## C10H17NO [P-1, no. 2]
r2SCAN+rVV10 results
field gradient Vzz (O): 20.3 ×10²¹ V/m²
field gradient's asymmetry (O): 0.69
quadrupole coupling size (O): 12.6 MHz
highest NQR line (O): 3.49 MHz
field gradient Vzz (N): -10.1 ×10²¹ V/m²
field gradient's asymmetry (N): 0.87

## Mg1 O12 P3 Ti1 W1 [Cc, no. 9]
r2SCAN+U results
formation energy: -2.6 eV per atom

## Co1 Ni1 Si4 Y2 [Amm2, no. 38]
r²SCAN results
shear modulus: 69.7 GPa
Young's modulus: 178 GPa
Poisson ratio: 0.28
density: 5.25 g/cm³
hydrostatic bulk modulus: 131 GPa
universal anisotropy index: 0.20

## La1 Zn5 [P6/mmm, no. 191]
r²SCAN results
reflectance (450 nm): 64 %
reflectance (550 nm): 64 %
reflectance (633 nm): 59 %
reflectance (650 nm): 60 %